CoAg3Cu2 in C2/m, No. 12
functional: r2SCAN+rVV10
remark: doubtful: it includes the strain energy of another functional's geometry
enthalpy of formation: 0.20 eV per atom

LiSnS2 in R-3m
functional: HSE06
remark: doubtful: it includes the strain energy of another functional's geometry
enthalpy of formation: -0.73 eV per atom